transition-state theory on r2SCAN+rVV10 gives the reaction aniline → C6H6N* + H* (by C-H scission) on Ru(0001), with a full layer of H in fcc hollows (1.01 nm² cell, gas at 10 Pa) (remark: this method missed its lab check on sticking probabilities; with estimated vibrations) a log10 of the prefactor of the reaction from the adsorbed state in s⁻¹ at 250 °C of 12.6 and a log10 of the first-order rate constant for reaction of the adsorbed species, in s⁻¹, at 250 °C of -7.4.
transition-state theory on r2SCAN+rVV10 gives the reaction SiMe2(nOct)(NMe2) → SiMe2(nOct)* + NMe2* (SiMe2(nOct)(NMe2) = (dimethylamino)dimethyl(octyl)silane) on Cu(111) (clean surface) (surface cell area 1.48 nm², p = 10 Pa) (remark: this method missed its lab check on sticking probabilities; crowded by its periodic images; with estimated vibrations) a log10 of the prefactor of the reaction from the adsorbed state in s⁻¹ at 250 °C of 12.1 and a log10 of the first-order rate constant for reaction of the adsorbed species, in s⁻¹, at 250 °C of -5.1.
transition-state theory on r2SCAN+rVV10 predicts that the reaction Mo(PhEt)2 → Mo(PhEt)* + PhEt* (Mo(PhEt)2 = bis(ethylbenzene)molybdenum) at a full inhibitor layer of acetylacetone (enol) (bound by Hacac → C5H7O2* + ½ H2; 3.3 per nm²), less one molecule per cell, on Mo(110) (clean surface) (surface cell area 1.54 nm², p = 10 Pa) (remark: not checked against measurements; from a constrained structure, not a true saddle; the top may be a constrained point on the way into the layer; with estimated vibrations) has a log10 of the prefactor of the reaction from the adsorbed state in s⁻¹ at 250 °C of 12.5 and a log10 of the first-order rate constant for reaction of the adsorbed species, in s⁻¹, at 250 °C of -16.9.
transition-state theory on r2SCAN+rVV10 gives the reaction O-[C4H12NSi]* + MoCp2H2 → O-MoH(C5H5)2* + [C4H12NSi]H (MoCp2H2 = bis(cyclopentadienyl)dihydridomolybdenum) at a full inhibitor layer of bis(dimethylamino)dimethylsilane (bound by SiMe2(NMe2)2 + H* → SiC4H12N* + C2H7N; 2.1 per nm²), less one molecule per cell, on OH-terminated amorphous SiO2 (4.1 OH nm⁻²) (surface cell area 1.45 nm², p = 10 Pa) (remark: not checked against measurements; an unconfirmed saddle; one patch of a glass that a learned potential made; the reference layer relaxed to a lower form; the slab has a lower form; with estimated vibrations) a log10 of the prefactor of the reaction from the adsorbed state in s⁻¹ at 250 °C of 12.7 and a log10 of the first-order rate constant for reaction of the adsorbed species, in s⁻¹, at 250 °C of -15.9.
transition-state theory on r2SCAN+rVV10 predicts that the reaction MoOCl4 → MoOCl3* + Cl* at a full inhibitor layer of butanethiol (bound by BuSH → C4H9S* + ½ H2; 5.6 per nm²) on bare TiN(100) (1.78 nm² cell, gas at 10 Pa) (remark: not checked against measurements; from a constrained structure, not a true saddle; its electronic state is in doubt; the adsorbed precursor is ionized, so this holds only at about one per cell; the inhibitors move aside, over an unknown barrier; the reference layer relaxed to a lower form; with estimated vibrations) has a log10 of the prefactor of the reaction from the adsorbed state in s⁻¹ at 400 °C of 10.9 and a log10 of the first-order rate constant for reaction of the adsorbed species, in s⁻¹, at 400 °C of -6.7.
transition-state theory on r2SCAN+rVV10 predicts that the reaction [C4H7O2]* + Hf(NMe2)4 → NMe2* + [C4H7O2]Hf(NMe2)3 (Hf(NMe2)4 = tetrakis(dimethylamido)hafnium) at a full inhibitor layer of butanoic acid (bound by nPrCOOH + NH2* → C4H7O2* + NH3; 4.3 per nm²), less one molecule per cell, on amorphous Si3N4, surface groups: 4.3 NH2/nm² + 4.3 NH/nm² (surface cell area 1.16 nm², p = 10 Pa) (remark: not checked against measurements; a higher saddle may lie on the way; its edge-sharing tetrahedra may be unusually reactive; one patch of a glass that a learned potential made; the slab has a lower form; with estimated vibrations) has a log10 of the prefactor of the reaction from the adsorbed state in s⁻¹ at 250 °C of 8.6 and a log10 of the first-order rate constant for reaction of the adsorbed species, in s⁻¹, at 250 °C of -19.6.
transition-state theory on r2SCAN+rVV10 predicts that the reaction O-H* + MoO2Cl2 → O-MoOCl2(OH)* on Si(100)-(2×1), with one OH and one H on each dimer, and every OH on the same side of the row (1.18 nm² cell, gas at 10 Pa) (remark: this method missed its lab check on sticking probabilities; a higher saddle may lie on the way; an unconfirmed saddle; from a constrained structure, not a true saddle; with estimated vibrations) has a log10 of the prefactor of the reaction from the adsorbed state in s⁻¹ at 250 °C of 12.4 and a log10 of the first-order rate constant for reaction of the adsorbed species, in s⁻¹, at 250 °C of 3.3.
transition-state theory on r2SCAN+rVV10 gives the reaction phenol → C6H5O* + H* (by C-H scission) on W(110) (clean surface) (surface cell area 1.13 nm², p = 10 Pa) (remark: this method missed its lab check on sticking probabilities; with estimated vibrations) a log10 of the prefactor of the reaction from the adsorbed state in s⁻¹ at 250 °C of 13.0 and a log10 of the first-order rate constant for reaction of the adsorbed species, in s⁻¹, at 250 °C of 5.2.
transition-state theory on r2SCAN+rVV10 gives the reaction C3H9Si* + H2O → C3H10OSi + H* at a full inhibitor layer of (dimethylamino)trimethylsilane (bound by SiMe3(NMe2) + H* → SiC3H9* + C2H7N; 2.7 per nm²) on OH-terminated amorphous Al2O3 (7.2 OH nm⁻²) (surface cell area 1.11 nm², p = 10 Pa) (remark: this method missed its lab check on layers' densities and losses; a higher saddle may lie on the way; a lower path may exist; one patch of a glass that a learned potential made; the slab has a lower form; with estimated vibrations) a log10 of the prefactor of the reaction from the adsorbed state in s⁻¹ at 250 °C of 12.6 and a log10 of the first-order rate constant for reaction of the adsorbed species, in s⁻¹, at 250 °C of -4.1.
transition-state theory on r2SCAN+rVV10 predicts that the reaction iPrOH → OiPr* + H* (by O-H scission; iPrOH = isopropanol) on OH-terminated amorphous HfO2 (6.7 OH nm⁻²) (surface cell area 1.19 nm², p = 10 Pa) (remark: this method missed its lab check on sticking probabilities; one patch of a glass that a learned potential made; with estimated vibrations) has a log10 of the prefactor of the reaction from the adsorbed state in s⁻¹ at 250 °C of 12.8 and a log10 of the first-order rate constant for reaction of the adsorbed species, in s⁻¹, at 250 °C of 8.5.